We ran r²SCAN+rVV10 on orthorhombic Al(SH)S (Cmc2$_1$, No. 36) and found that its electrons per atom (filled shells, Al 3p) is 1.7, its electrons per atom (filled shells, H 1s) is 0.5, its band centre from the valence band top (filled shells, H 1s) is -5.46 eV, its electrons per atom (filled shells, S 3p) is 4.6 and its band centre from the valence band top (filled shells, S 3p) is -3.01 eV.
We ran DFT (r2SCAN) on tetragonal YPt$_4$Au$_8$ (I4/mmm, No. 139) and found that its electrons per atom (filled shells, Y 4d) is 1.8, its band centre from the Fermi level (filled shells, Y 4d) is -3.76 eV, its electrons per atom (filled shells, Pt 5d) is 9.1, its band centre from the Fermi level (filled shells, Pt 5d) is -2.93 eV, its electrons per atom (filled shells, Au 5d) is 9.7 and its band centre from the Fermi level (filled shells, Au 5d) is -4.21 eV.
We ran r²SCAN+U on monoclinic LiAcNpO$_5$ (C2/c, No. 15) and found that its electrons per atom (filled shells, Ac 6d) is 1.0, its band centre from the valence band top (filled shells, Ac 6d) is -2.47 eV, its electrons per atom (filled shells, Ac 5f) is 0.4, its band centre from the valence band top (filled shells, Ac 5f) is -1.86 eV, its electrons per atom (filled shells, Np 6d) is 1.6 and its band centre from the valence band top (filled shells, Np 6d) is -3.23 eV.
We ran DFT (r2SCAN) on Cu12Zn5Ga2 (C2/m) and found that its electrons per atom (filled shells, Cu 3d) is 9.8, its band centre from the Fermi level (filled shells, Cu 3d) is -3.31 eV, its electrons per atom (filled shells, Zn 3d) is 10, its band centre from the Fermi level (filled shells, Zn 3d) is -7.71 eV, its electrons per atom (filled shells, Ga 4s) is 1.4 and its band centre from the Fermi level (filled shells, Ga 4s) is -6.89 eV.
When hexagonal AgTe$_2$ (P6$_3$/mmc, No. 194) is calculated with r²SCAN+rVV10, the electrons per atom (filled shells, Ag 4d) is 9.8, the band centre from the Fermi level (filled shells, Ag 4d) is -4.64 eV, the electrons per atom (filled shells, Te 5s) is 1.9, the band centre from the Fermi level (filled shells, Te 5s) is -11.51 eV, the electrons per atom (filled shells, Te 5p) is 4.3 and the band centre from the Fermi level (filled shells, Te 5p) is -3.02 eV.
We ran DFT (r2SCAN) on rhombohedral Sr$_4$PaNp$_3$N$_8$ (R$\bar{3}$m, No. 166) and found that its electrons per atom (filled shells, Pa 6d) is 2.0, its band centre from the Fermi level (filled shells, Pa 6d) is -3.47 eV, its electrons per atom (filled shells, Pa 5f) is 1.5, its band centre from the Fermi level (filled shells, Pa 5f) is -2.36 eV, its electrons per atom (filled shells, Np 6d) is 1.7 and its band centre from the Fermi level (filled shells, Np 6d) is -3.26 eV.
When tetragonal NaAmW$_2$O$_8$ (I$\bar{4}$, No. 82) is calculated with DFT (r2SCAN), the electrons per atom (filled shells, O 2p) is 4.8 and the band centre from the valence band top (filled shells, O 2p) is -3.89 eV.
We ran r²SCAN+U on Fe10OF19 (Amm2) and found that its electrons per atom (filled shells, Fe 3d) is 6.1, its band centre from the valence band top (filled shells, Fe 3d) is -3.83 eV, its electrons per atom (filled shells, O 2p) is 5.2, its band centre from the valence band top (filled shells, O 2p) is -3.91 eV, its electrons per atom (filled shells, F 2p) is 5.7 and its band centre from the valence band top (filled shells, F 2p) is -5.79 eV.
When orthorhombic ScCo$_5$P$_2$ (Immm, No. 71) is calculated with DFT (r2SCAN), the electrons per atom (filled shells, Sc 3d) is 2.0, the band centre from the Fermi level (filled shells, Sc 3d) is -2.51 eV, the electrons per atom (filled shells, Co 3d) is 7.9, the band centre from the Fermi level (filled shells, Co 3d) is -2.28 eV, the electrons per atom (filled shells, P 3p) is 3.8 and the band centre from the Fermi level (filled shells, P 3p) is -5.58 eV.
When C11H14AuCl4NOS (P-1) is calculated with r²SCAN+rVV10, the electrons per atom (filled shells, C 2p) is 2.8, the band centre from the valence band top (filled shells, C 2p) is -4.43 eV, the electrons per atom (filled shells, O 2p) is 4.4, the band centre from the valence band top (filled shells, O 2p) is -3.15 eV, the electrons per atom (filled shells, S 3p) is 3.6 and the band centre from the valence band top (filled shells, S 3p) is -3.71 eV.
We ran r²SCAN+U on tetragonal Pb$_2$MnReO$_6$ (I4mm, No. 107) and found that its electrons per atom (filled shells, Pb 6s) is 1.8, its band centre from the valence band top (filled shells, Pb 6s) is -7.41 eV, its electrons per atom (filled shells, Pb 6p) is 0.9, its band centre from the valence band top (filled shells, Pb 6p) is -4.84 eV, its electrons per atom (filled shells, Mn 3d) is 5.1 and its band centre from the valence band top (filled shells, Mn 3d) is -3.49 eV.
When hexagonal Y$_3$Mg$_3$Pd$_2$Pt (P$\bar{6}$2m, No. 189) is calculated with DFT (r2SCAN), the electrons per atom (filled shells, Y 4d) is 2.1, the band centre from the Fermi level (filled shells, Y 4d) is -2.16 eV, the electrons per atom (filled shells, Pd 4d) is 9.4, the band centre from the Fermi level (filled shells, Pd 4d) is -3.46 eV, the electrons per atom (filled shells, Pt 5d) is 9.3 and the band centre from the Fermi level (filled shells, Pt 5d) is -3.56 eV.
We ran r²SCAN+rVV10 on monoclinic C$_4$H$_8$Cl$_2$O$_2$Sn (P2$_1$/c, No. 14) and found that its electrons per atom (filled shells, Sn 5s) is 1.1, its band centre from the valence band top (filled shells, Sn 5s) is -5.96 eV, its electrons per atom (filled shells, Sn 5p) is 1.4, its band centre from the valence band top (filled shells, Sn 5p) is -3.45 eV, its electrons per atom (filled shells, H 1s) is 0.8 and its band centre from the valence band top (filled shells, H 1s) is -5.60 eV.
When Ca3Au9Al2 (Immm) is calculated with DFT (r2SCAN), the electrons per atom (filled shells, Au 5d) is 9.7, the band centre from the Fermi level (filled shells, Au 5d) is -4.77 eV, the electrons per atom (filled shells, Al 3p) is 2.5 and the band centre from the Fermi level (filled shells, Al 3p) is -3.89 eV.
We ran DFT (r2SCAN) on triclinic Cu$_6$AuAl$_2$ (P$\bar{1}$, No. 2) and found that its electrons per atom (filled shells, Cu 3d) is 9.8, its band centre from the Fermi level (filled shells, Cu 3d) is -3.31 eV, its electrons per atom (filled shells, Au 5d) is 9.6, its band centre from the Fermi level (filled shells, Au 5d) is -5.83 eV, its electrons per atom (filled shells, Al 3p) is 2.7 and its band centre from the Fermi level (filled shells, Al 3p) is -4.27 eV.
We ran r²SCAN+rVV10 on C14H20N2O2S (P-1) and found that its electrons per atom (filled shells, C 2p) is 3.0, its band centre from the valence band top (filled shells, C 2p) is -4.64 eV, its electrons per atom (filled shells, H 1s) is 0.7, its band centre from the valence band top (filled shells, H 1s) is -5.50 eV, its electrons per atom (filled shells, O 2p) is 4.8 and its band centre from the valence band top (filled shells, O 2p) is -3.21 eV.
When monoclinic K$_3$Nd(PO$_4$)$_2$ (P2$_1$/m, No. 11) is calculated with DFT (r2SCAN), the electrons per atom (filled shells, O 2p) is 5.1 and the band centre from the valence band top (filled shells, O 2p) is -2.42 eV.
When triclinic C$_{12}$H$_{12}$Dy$_2$N$_2$O$_{16}$ (P$\bar{1}$, No. 2) is calculated with r²SCAN+rVV10, the electrons per atom (filled shells, N 2p) is 3.1, the band centre from the valence band top (filled shells, N 2p) is -4.54 eV, the electrons per atom (filled shells, H 1s) is 0.5, the band centre from the valence band top (filled shells, H 1s) is -5.36 eV, the electrons per atom (filled shells, Dy 5d) is 1.2 and the band centre from the valence band top (filled shells, Dy 5d) is -4.26 eV.
When monoclinic C$_{12}$H$_8$CdCl$_2$N$_2$ (C2/c, No. 15) is calculated with r²SCAN+rVV10, the electrons per atom (filled shells, N 2p) is 3.6, the band centre from the valence band top (filled shells, N 2p) is -4.06 eV, the electrons per atom (filled shells, H 1s) is 0.7, the band centre from the valence band top (filled shells, H 1s) is -5.65 eV, the electrons per atom (filled shells, Cd 4d) is 10 and the band centre from the valence band top (filled shells, Cd 4d) is -6.32 eV.
We ran r²SCAN+rVV10 on orthorhombic C$_3$H$_{10}$CdCl$_3$N (Pnma, No. 62) and found that its electrons per atom (filled shells, C 2p) is 3.1, its band centre from the valence band top (filled shells, C 2p) is -4.23 eV, its electrons per atom (filled shells, Cl 3p) is 5.7 and its band centre from the valence band top (filled shells, Cl 3p) is -0.92 eV.
We ran r²SCAN+rVV10 on C₉H₆DyN₃O₇ (P1̄) and found that its electrons per atom (filled shells, N 2p) is 3.3, its band centre from the valence band top (filled shells, N 2p) is -4.70 eV, its electrons per atom (filled shells, H 1s) is 0.5 and its band centre from the valence band top (filled shells, H 1s) is -6.76 eV.
When Zr2AsS2 (R-3m) is calculated with r²SCAN+rVV10, the electrons per atom (filled shells, Zr 4d) is 2.8, the electrons per atom (filled shells, As 4s) is 1.5, the band centre from the Fermi level (filled shells, As 4s) is -12.04 eV, the electrons per atom (filled shells, As 4p) is 3.9, the band centre from the Fermi level (filled shells, As 4p) is -4.05 eV and the electrons per atom (filled shells, S 3p) is 4.5.
When Y3Pt4Sn4 (Immm) is calculated with DFT (r2SCAN), the electrons per atom (filled shells, Y 4d) is 2.0, the band centre from the Fermi level (filled shells, Y 4d) is -2.72 eV, the electrons per atom (filled shells, Pt 5d) is 9.1, the band centre from the Fermi level (filled shells, Pt 5d) is -3.43 eV, the electrons per atom (filled shells, Sn 5s) is 1.3 and the band centre from the Fermi level (filled shells, Sn 5s) is -8.27 eV.
We ran DFT (r2SCAN) on monoclinic GaAl (C2/m, No. 12) and found that its electrons per atom (filled shells, Ga 4s) is 1.2, its band centre from the Fermi level (filled shells, Ga 4s) is -5.60 eV, its electrons per atom (filled shells, Ga 4p) is 2.0, its band centre from the Fermi level (filled shells, Ga 4p) is -4.60 eV, its electrons per atom (filled shells, Al 3p) is 1.9 and its band centre from the Fermi level (filled shells, Al 3p) is -4.83 eV.
When orthorhombic La$_8$CoNiRh$_2$ (Cmmm, No. 65) is calculated with DFT (r2SCAN), the electrons per atom (filled shells, Ni 3d) is 8.8, the band centre from the Fermi level (filled shells, Ni 3d) is -2.37 eV, the electrons per atom (filled shells, Rh 4d) is 8.3 and the band centre from the Fermi level (filled shells, Rh 4d) is -2.98 eV.
We ran r²SCAN+U on orthorhombic Cr$_2$ZrTaO$_8$ (Cmmm, No. 65) and found that its electrons per atom (filled shells, O 2p) is 4.9 and its band centre from the Fermi level (filled shells, O 2p) is -3.42 eV.
We ran DFT (r2SCAN) on orthorhombic ZnGa$_2$Sn (Cmcm, No. 63) and found that its electrons per atom (filled shells, Sn 5s) is 1.6, its band centre from the Fermi level (filled shells, Sn 5s) is -6.33 eV, its electrons per atom (filled shells, Sn 5p) is 2.2 and its band centre from the Fermi level (filled shells, Sn 5p) is -3.77 eV.
When orthorhombic Rb$_2$CuTaSe$_4$ (Fddd, No. 70) is calculated with r²SCAN+rVV10, the electrons per atom (filled shells, Rb 4p) is 6.0, the band centre from the valence band top (filled shells, Rb 4p) is -10.77 eV, the electrons per atom (filled shells, Cu 3d) is 9.7, the band centre from the valence band top (filled shells, Cu 3d) is -1.78 eV, the electrons per atom (filled shells, Ta 5d) is 3.8 and the electrons per atom (filled shells, Se 4p) is 4.7.
We ran DFT (r2SCAN) on hexagonal Ca$_5$MnPb$_3$ (P6$_3$/mcm, No. 193) and found that its electrons per atom (filled shells, Mn 3d) is 5.3, its band centre from the Fermi level (filled shells, Mn 3d) is -4.22 eV, its electrons per atom (filled shells, Pb 6s) is 1.8, its band centre from the Fermi level (filled shells, Pb 6s) is -8.41 eV, its electrons per atom (filled shells, Pb 6p) is 4.2 and its band centre from the Fermi level (filled shells, Pb 6p) is -1.49 eV.
When α-iron disilicide is calculated with DFT (r2SCAN), the electrons per atom (filled shells, Fe 3d) is 7.2, the band centre from the Fermi level (filled shells, Fe 3d) is -2.69 eV, the electrons per atom (filled shells, Si 3p) is 2.8 and the band centre from the Fermi level (filled shells, Si 3p) is -5.39 eV.
We ran r²SCAN+rVV10 on KCmSe2 (R-3m) and found that its electrons per atom (filled shells, K 3p) is 6.0, its band centre from the valence band top (filled shells, K 3p) is -13.11 eV, its electrons per atom (filled shells, Cm 6d) is 1.8, its electrons per atom (filled shells, Cm 5f) is 7.1, its band centre from the valence band top (filled shells, Cm 5f) is -2.42 eV and its electrons per atom (filled shells, Se 4p) is 4.8.
When orthorhombic Ti$_2$Ga$_3$Al (Cmmm, No. 65) is calculated with DFT (r2SCAN), the electrons per atom (filled shells, Al 3p) is 2.1 and the band centre from the Fermi level (filled shells, Al 3p) is -4.30 eV.